Relaxed structures from a DFT study of MoF5 adsorbed on Si-terminated tetragonal MoSi2(112) precovered with 19.4 Mo per nm²

They can include metastable forms and reference structures, such as a clean host or a free molecule. Learned potentials proposed many of the starting structures, and made any amorphous part.

A slab (F5Mo49Si60), relaxed in rev-vdW-DF2 with the first 48 atoms held:
114
Lattice="12.8556 0 0 -3.222 9.6417 0 0 0 27.5" pbc="T T F"
Si 3.178 3.18 6
Si 9.606 3.18 6
Si -0.039 6.394 6
Si 6.389 6.394 6
Si 3.172 9.608 6
Si 9.6 9.608 6
Si 5.609 2.397 6.673
Si 12.036 2.397 6.673
Si 2.392 5.611 6.673
Si 8.82 5.611 6.673
Si -0.825 8.825 6.673
Si 5.603 8.825 6.673
Mo 1.581 1.583 7.321
Mo 8.009 1.583 7.321
Mo 4.793 4.797 7.321
Mo 11.22 4.797 7.321
Mo 1.576 8.011 7.321
Mo 8.004 8.011 7.321
Si 3.982 0.769 7.968
Si 10.41 0.769 7.968
Si 0.765 3.983 7.968
Si 7.193 3.983 7.968
Si 3.977 7.197 7.968
Si 10.404 7.197 7.968
Si 3.196 3.199 8.641
Si 9.624 3.199 8.641
Si -0.02 6.413 8.641
Si 6.407 6.413 8.641
Si 3.191 9.627 8.641
Si 9.619 9.627 8.641
Mo 5.597 2.385 9.289
Mo 12.024 2.385 9.289
Mo 2.38 5.599 9.289
Mo 8.808 5.599 9.289
Mo -0.836 8.813 9.289
Mo 5.591 8.813 9.289
Si 1.57 1.571 9.937
Si 7.997 1.571 9.937
Si 4.781 4.785 9.937
Si 11.209 4.785 9.937
Si 1.564 7.999 9.937
Si 7.992 7.999 9.937
Si 4 0.787 10.609
Si 10.428 0.787 10.609
Si 0.784 4.001 10.609
Si 7.212 4.001 10.609
Si 3.995 7.215 10.609
Si 10.423 7.215 10.609
Mo 3.19 3.198 11.285
Mo 9.607 3.179 11.266
Mo -0.032 6.402 11.272
Mo 6.397 6.404 11.275
Mo 3.19 9.606 11.291
Mo 9.603 9.623 11.256
Si 5.599 2.371 11.93
Si 12.012 2.386 11.927
Si 2.372 5.597 11.938
Si 8.812 5.587 11.89
Si -0.834 8.816 11.923
Si 5.58 8.812 11.934
Si 1.592 1.605 12.545
Si 11.233 4.789 12.527
Si 8.013 8.022 12.539
Si 8.021 1.562 12.615
Si 4.801 4.802 12.599
Si 1.572 8.026 12.595
Mo 4.004 0.784 13.194
Mo 10.433 0.781 13.232
Mo 0.78 4.015 13.233
Mo 7.218 3.996 13.202
Mo 3.983 7.205 13.212
Mo 10.43 7.227 13.179
Si 12.832 0.017 13.876
Si -0.034 6.405 13.948
Si 6.421 6.386 13.903
Si 9.58 3.147 13.979
Si 3.255 3.197 13.983
Si 3.168 9.622 14.033
Si 8.864 5.665 14.489
Si 5.714 2.395 14.649
Si 11.983 2.406 14.65
Si 2.439 5.595 14.683
Si -0.86 8.876 14.663
Si 5.757 8.854 14.662
Mo 1.566 1.703 15.091
Mo 11.186 4.821 15.083
Mo 8.138 7.997 15.111
Mo 4.926 4.792 15.23
Mo 1.51 8.041 15.229
Mo 8.056 1.508 15.284
Mo 7.524 4.011 15.928
Mo 3.936 7.447 15.904
Mo 3.973 0.973 16.018
Mo -2.349 7.155 16.012
Mo 0.718 4.046 16.065
Mo 10.702 0.767 16.16
Mo 6.37 6.79 16.502
Mo -2.733 9.555 16.554
Mo 0.037 6.445 16.71
Mo 10.594 3.072 16.794
Mo 3.261 3.405 16.777
Mo 6.338 0.136 17.015
Mo 8.64 5.852 17.092
Mo 2.55 5.865 17.215
Mo 5.908 2.81 17.332
Mo 5.48 9.237 17.279
Mo 0.188 2.16 17.518
Mo -0.448 8.675 17.469
Mo 3.693 1.263 18.382
F 3.233 4.548 18.616
F 5.555 0.531 18.947
F 1.724 2.005 18.951
F 6.143 3.287 19.142
F -0.297 9.112 19.438

A slab (F5Mo49Si60, net moment 0.9 μB), relaxed in rev-vdW-DF2 with the first 48 atoms held:
114
Lattice="12.8556 0 0 -3.222 9.6417 0 0 0 27.5" pbc="T T F"
Si 3.178 3.18 6
Si 9.606 3.18 6
Si -0.039 6.394 6
Si 6.389 6.394 6
Si 3.172 9.608 6
Si 9.6 9.608 6
Si 5.609 2.397 6.673
Si 12.036 2.397 6.673
Si 2.392 5.611 6.673
Si 8.82 5.611 6.673
Si -0.825 8.825 6.673
Si 5.603 8.825 6.673
Mo 1.581 1.583 7.321
Mo 8.009 1.583 7.321
Mo 4.793 4.797 7.321
Mo 11.22 4.797 7.321
Mo 1.576 8.011 7.321
Mo 8.004 8.011 7.321
Si 3.982 0.769 7.968
Si 10.41 0.769 7.968
Si 0.765 3.983 7.968
Si 7.193 3.983 7.968
Si 3.977 7.197 7.968
Si 10.404 7.197 7.968
Si 3.196 3.199 8.641
Si 9.624 3.199 8.641
Si -0.02 6.413 8.641
Si 6.407 6.413 8.641
Si 3.191 9.627 8.641
Si 9.619 9.627 8.641
Mo 5.597 2.385 9.289
Mo 12.024 2.385 9.289
Mo 2.38 5.599 9.289
Mo 8.808 5.599 9.289
Mo -0.836 8.813 9.289
Mo 5.591 8.813 9.289
Si 1.57 1.571 9.937
Si 7.997 1.571 9.937
Si 4.781 4.785 9.937
Si 11.209 4.785 9.937
Si 1.564 7.999 9.937
Si 7.992 7.999 9.937
Si 4 0.787 10.609
Si 10.428 0.787 10.609
Si 0.784 4.001 10.609
Si 7.212 4.001 10.609
Si 3.995 7.215 10.609
Si 10.423 7.215 10.609
Mo 3.19 3.187 11.281
Mo 9.618 3.21 11.258
Mo -0.048 6.388 11.281
Mo 6.405 6.41 11.285
Mo 3.182 9.628 11.325
Mo 9.627 9.608 11.266
Si 5.596 2.398 11.926
Si 12.051 2.401 11.896
Si 2.373 5.588 11.92
Si 8.807 5.624 11.929
Si -0.837 8.792 11.916
Si 5.592 8.802 11.93
Si 8.02 1.625 12.521
Si 1.615 1.57 12.56
Si 4.802 4.814 12.601
Si 11.198 4.791 12.624
Si 1.559 7.963 12.579
Si 7.992 8.042 12.602
Mo 10.479 0.808 13.087
Mo 7.19 4.037 13.148
Mo 4.021 0.77 13.194
Mo 0.808 3.969 13.245
Mo 3.959 7.194 13.17
Mo 10.398 7.23 13.278
Si 9.514 3.134 13.876
Si 3.271 3.185 13.952
Si 6.333 6.522 13.989
Si 3.145 9.519 14.008
Si 9.633 9.63 13.989
Si -0.116 6.26 14.085
Si -0.693 2.37 14.51
Si -0.727 8.848 14.544
Si 5.75 2.497 14.589
Si 2.523 5.575 14.591
Si 5.686 9.38 14.597
Si 8.822 5.817 14.7
Mo 1.716 1.581 15.148
Mo 11.064 4.64 15.246
Mo 4.942 4.819 15.245
Mo 1.564 7.849 15.17
Mo 7.881 8.278 15.223
Mo 4.393 0.723 15.924
Mo 10.239 1.604 15.883
Mo 7.751 3.794 15.868
Mo 4.571 7.618 15.935
Mo 7.336 1.027 16.127
Mo 0.837 3.993 16.094
Mo -2.447 7.599 16.093
Mo -0.214 0.954 16.634
Mo 3.418 3.293 16.589
Mo 7.157 6.3 16.606
Mo -0.009 6.361 16.813
Mo 2.5 5.952 17.033
Mo -0.648 8.888 17.068
Mo 5.744 2.583 17.328
Mo 9.637 5.451 17.298
Mo 5.918 9.198 17.343
Mo 2.859 8.823 17.413
Mo -1.121 3.425 17.49
Mo 9.255 2.993 17.774
Mo 7.403 0.697 19.175
F 5.921 2.211 19.306
F 5.834 9.094 19.379
F 2.859 8.772 19.452
F 8.635 2.322 19.567
F 7.361 0.674 21.077

A slab (F5Mo49Si60, net moment 0.7 μB), relaxed in rev-vdW-DF2 with the first 48 atoms held:
114
Lattice="12.8556 0 0 -3.222 9.6417 0 0 0 27.5" pbc="T T F"
Si 3.178 3.18 6
Si 9.606 3.18 6
Si -0.039 6.394 6
Si 6.389 6.394 6
Si 3.172 9.608 6
Si 9.6 9.608 6
Si 5.609 2.397 6.673
Si 12.036 2.397 6.673
Si 2.392 5.611 6.673
Si 8.82 5.611 6.673
Si -0.825 8.825 6.673
Si 5.603 8.825 6.673
Mo 1.581 1.583 7.321
Mo 8.009 1.583 7.321
Mo 4.793 4.797 7.321
Mo 11.22 4.797 7.321
Mo 1.576 8.011 7.321
Mo 8.004 8.011 7.321
Si 3.982 0.769 7.968
Si 10.41 0.769 7.968
Si 0.765 3.983 7.968
Si 7.193 3.983 7.968
Si 3.977 7.197 7.968
Si 10.404 7.197 7.968
Si 3.196 3.199 8.641
Si 9.624 3.199 8.641
Si -0.02 6.413 8.641
Si 6.407 6.413 8.641
Si 3.191 9.627 8.641
Si 9.619 9.627 8.641
Mo 5.597 2.385 9.289
Mo 12.024 2.385 9.289
Mo 2.38 5.599 9.289
Mo 8.808 5.599 9.289
Mo -0.836 8.813 9.289
Mo 5.591 8.813 9.289
Si 1.57 1.571 9.937
Si 7.997 1.571 9.937
Si 4.781 4.785 9.937
Si 11.209 4.785 9.937
Si 1.564 7.999 9.937
Si 7.992 7.999 9.937
Si 4 0.787 10.609
Si 10.428 0.787 10.609
Si 0.784 4.001 10.609
Si 7.212 4.001 10.609
Si 3.995 7.215 10.609
Si 10.423 7.215 10.609
Mo 3.187 3.192 11.278
Mo 9.614 3.189 11.268
Mo -0.045 6.389 11.288
Mo 6.407 6.404 11.284
Mo 3.186 9.622 11.298
Mo 9.608 9.622 11.287
Si 5.591 2.388 11.917
Si 12.018 2.406 11.895
Si 2.373 5.6 11.913
Si 8.824 5.591 11.899
Si -0.835 8.806 11.915
Si 5.598 8.812 11.918
Si 1.602 1.587 12.576
Si 8.032 1.607 12.565
Si 4.792 4.818 12.567
Si 11.2 4.768 12.633
Si 1.545 7.987 12.591
Si 8.02 8.018 12.575
Mo 3.998 0.777 13.193
Mo 10.452 0.794 13.183
Mo 0.803 4.006 13.218
Mo 7.209 4.026 13.182
Mo 3.982 7.213 13.174
Mo 10.43 7.218 13.213
Si 3.135 9.579 13.905
Si 9.633 9.611 13.935
Si 3.231 3.197 13.959
Si -0.092 6.328 14.033
Si 6.386 6.482 13.956
Si 9.459 3.042 14.268
Si -0.69 2.463 14.51
Si 8.896 5.717 14.517
Si 5.711 2.49 14.551
Si 2.511 5.658 14.613
Si -0.796 8.899 14.639
Si 5.72 8.952 14.57
Mo 1.644 1.625 15.181
Mo 4.872 4.862 15.165
Mo 1.514 7.989 15.187
Mo 8.038 8.046 15.2
Mo 11.177 4.718 15.263
Mo 7.476 4.06 15.836
Mo 7.472 1.059 15.885
Mo 10.481 1.128 15.866
Mo 4.048 7.63 15.933
Mo 4.284 0.922 15.97
Mo 0.888 4.08 15.996
Mo -2.301 7.201 16.019
Mo 3.358 3.426 16.61
Mo -2.954 9.629 16.565
Mo 0.146 6.526 16.74
Mo 6.31 6.658 16.652
Mo -0.525 2.405 17.103
Mo 9.057 2.705 17.133
Mo 8.713 5.914 17.076
Mo 2.62 5.927 17.165
Mo -0.477 9.005 17.241
Mo 5.832 2.715 17.28
Mo 5.952 9.15 17.321
Mo 2.76 9.26 17.422
Mo 7.537 1.22 19.042
F 8.978 2.727 19.172
F 6.09 2.697 19.284
F 5.9 9.514 19.294
F 2.94 9.37 19.453
F 7.624 1.321 20.939

A slab (F5Mo49Si60), relaxed in rev-vdW-DF2 with the first 48 atoms held:
114
Lattice="12.8556 0 0 -3.222 9.6417 0 0 0 27.5" pbc="T T F"
Si 3.178 3.18 6
Si 9.606 3.18 6
Si -0.039 6.394 6
Si 6.389 6.394 6
Si 3.172 9.608 6
Si 9.6 9.608 6
Si 5.609 2.397 6.673
Si 12.036 2.397 6.673
Si 2.392 5.611 6.673
Si 8.82 5.611 6.673
Si -0.825 8.825 6.673
Si 5.603 8.825 6.673
Mo 1.581 1.583 7.321
Mo 8.009 1.583 7.321
Mo 4.793 4.797 7.321
Mo 11.22 4.797 7.321
Mo 1.576 8.011 7.321
Mo 8.004 8.011 7.321
Si 3.982 0.769 7.968
Si 10.41 0.769 7.968
Si 0.765 3.983 7.968
Si 7.193 3.983 7.968
Si 3.977 7.197 7.968
Si 10.404 7.197 7.968
Si 3.196 3.199 8.641
Si 9.624 3.199 8.641
Si -0.02 6.413 8.641
Si 6.407 6.413 8.641
Si 3.191 9.627 8.641
Si 9.619 9.627 8.641
Mo 5.597 2.385 9.289
Mo 12.024 2.385 9.289
Mo 2.38 5.599 9.289
Mo 8.808 5.599 9.289
Mo -0.836 8.813 9.289
Mo 5.591 8.813 9.289
Si 1.57 1.571 9.937
Si 7.997 1.571 9.937
Si 4.781 4.785 9.937
Si 11.209 4.785 9.937
Si 1.564 7.999 9.937
Si 7.992 7.999 9.937
Si 4 0.787 10.609
Si 10.428 0.787 10.609
Si 0.784 4.001 10.609
Si 7.212 4.001 10.609
Si 3.995 7.215 10.609
Si 10.423 7.215 10.609
Mo 3.18 3.184 11.273
Mo 9.617 3.189 11.258
Mo -0.03 6.402 11.26
Mo 6.396 6.41 11.277
Mo 3.178 9.624 11.27
Mo 9.612 9.604 11.287
Si 5.584 2.392 11.926
Si 12.023 2.367 11.916
Si 2.374 5.601 11.919
Si 8.798 5.594 11.938
Si -0.835 8.803 11.921
Si 5.582 8.804 11.952
Si 11.237 4.784 12.547
Si 1.588 8.017 12.549
Si 1.597 1.567 12.58
Si 8.014 1.609 12.553
Si 4.795 4.818 12.555
Si 8.009 8.025 12.592
Mo 4.007 0.793 13.239
Mo 10.419 0.799 13.23
Mo 0.802 3.983 13.197
Mo 7.195 4.027 13.207
Mo 3.977 7.226 13.236
Mo 10.441 7.182 13.234
Si 6.415 0.019 13.923
Si 3.136 3.185 13.948
Si 9.643 3.218 13.908
Si -0.025 6.401 13.919
Si 9.621 9.571 13.942
Si 6.413 6.423 14.001
Si -0.672 2.332 14.563
Si 2.363 5.667 14.628
Si -0.811 8.823 14.593
Si 5.543 2.515 14.669
Si 8.859 5.642 14.67
Si 5.582 8.86 14.755
Mo 7.918 1.794 15.12
Mo -1.443 4.691 15.119
Mo 4.717 4.908 15.116
Mo 1.619 8.078 15.134
Mo 1.668 1.508 15.22
Mo 7.993 8.052 15.179
Mo 10.296 1.22 15.963
Mo 1.021 3.889 16.035
Mo -2.152 7.022 16.018
Mo 4.136 0.716 16.059
Mo 7.198 4.204 16.079
Mo 3.943 7.269 16.172
Mo 6.906 0.073 16.621
Mo 3.691 3.078 16.643
Mo 0.686 6.261 16.605
Mo 9.557 4.117 16.681
Mo 6.24 6.535 16.838
Mo 9.543 9.544 16.759
Mo -0.776 2.402 17.178
Mo -0.789 8.724 17.188
Mo 6.12 2.272 17.321
Mo 3.022 5.306 17.395
Mo 8.697 6.526 17.414
Mo 6.465 8.876 17.386
F 11.761 1.787 19.096
F -1.485 8.43 19.088
Mo 9.413 9.417 19.059
F 7.341 9.194 19.249
F 9.065 7.368 19.277
F 1.045 0.966 19.794

A slab (F5Mo49Si60, net moment 0.9 μB), relaxed in rev-vdW-DF2 with the first 48 atoms held:
114
Lattice="12.8556 0 0 -3.222 9.6417 0 0 0 27.5" pbc="T T F"
Si 3.178 3.18 6
Si 9.606 3.18 6
Si -0.039 6.394 6
Si 6.389 6.394 6
Si 3.172 9.608 6
Si 9.6 9.608 6
Si 5.609 2.397 6.673
Si 12.036 2.397 6.673
Si 2.392 5.611 6.673
Si 8.82 5.611 6.673
Si -0.825 8.825 6.673
Si 5.603 8.825 6.673
Mo 1.581 1.583 7.321
Mo 8.009 1.583 7.321
Mo 4.793 4.797 7.321
Mo 11.22 4.797 7.321
Mo 1.576 8.011 7.321
Mo 8.004 8.011 7.321
Si 3.982 0.769 7.968
Si 10.41 0.769 7.968
Si 0.765 3.983 7.968
Si 7.193 3.983 7.968
Si 3.977 7.197 7.968
Si 10.404 7.197 7.968
Si 3.196 3.199 8.641
Si 9.624 3.199 8.641
Si -0.02 6.413 8.641
Si 6.407 6.413 8.641
Si 3.191 9.627 8.641
Si 9.619 9.627 8.641
Mo 5.597 2.385 9.289
Mo 12.024 2.385 9.289
Mo 2.38 5.599 9.289
Mo 8.808 5.599 9.289
Mo -0.836 8.813 9.289
Mo 5.591 8.813 9.289
Si 1.57 1.571 9.937
Si 7.997 1.571 9.937
Si 4.781 4.785 9.937
Si 11.209 4.785 9.937
Si 1.564 7.999 9.937
Si 7.992 7.999 9.937
Si 4 0.787 10.609
Si 10.428 0.787 10.609
Si 0.784 4.001 10.609
Si 7.212 4.001 10.609
Si 3.995 7.215 10.609
Si 10.423 7.215 10.609
Mo 3.193 3.188 11.268
Mo 9.607 3.177 11.26
Mo -0.027 6.412 11.298
Mo 6.397 6.405 11.267
Mo 3.176 9.611 11.269
Mo 9.614 9.623 11.288
Si 5.595 2.371 11.932
Si 12.016 2.386 11.905
Si 2.381 5.604 11.925
Si 8.8 5.581 11.931
Si 5.597 8.805 11.917
Si -0.847 8.808 11.957
Si 4.814 4.8 12.538
Si 1.587 1.613 12.568
Si 8.016 1.583 12.562
Si 11.202 4.808 12.556
Si 1.581 8.024 12.581
Si 8.032 8.006 12.582
Mo 10.443 0.778 13.237
Mo 0.762 4.027 13.167
Mo 7.221 3.984 13.219
Mo 4.017 7.211 13.24
Mo 10.407 7.193 13.191
Mo 3.994 0.793 13.278
Si 3.23 3.205 13.905
Si 9.577 3.156 13.936
Si 6.442 6.422 13.896
Si 3.234 9.601 13.883
Si 0.009 0.008 13.967
Si -0.058 6.437 13.993
Si -0.767 2.439 14.525
Si 2.502 5.656 14.643
Si 5.621 8.753 14.646
Si 5.629 2.32 14.721
Si 8.759 5.593 14.69
Si -0.724 8.954 14.753
Mo 4.934 4.786 15.083
Mo 8.059 1.54 15.155
Mo 1.608 1.746 15.164
Mo 11.131 4.739 15.153
Mo 8.11 8.041 15.193
Mo 1.73 8.07 15.187
Mo 10.552 0.813 15.938
Mo 0.691 4.347 15.898
Mo -2.123 7.206 15.936
Mo 7.227 3.956 16.111
Mo 3.906 0.963 16.189
Mo 4.063 7.119 16.184
Mo 6.325 0.268 16.552
Mo 3.027 3.814 16.551
Mo 6.673 6.445 16.582
Mo -2.714 9.573 16.637
Mo 9.677 3.378 16.7
Mo -0.738 2.49 17.034
Mo 5.443 8.954 17.127
Mo 5.183 2.916 17.249
Mo 1.757 6.282 17.27
Mo -0.029 8.189 17.285
Mo 9.065 5.891 17.352
Mo -0.814 5.712 17.688
F -3.009 9.562 18.673
Mo -2.075 7.724 19.007
F 9.025 6.609 19.234
F -0.334 8.832 19.209
F -1.223 5.937 19.684
F -2.291 8.101 20.861
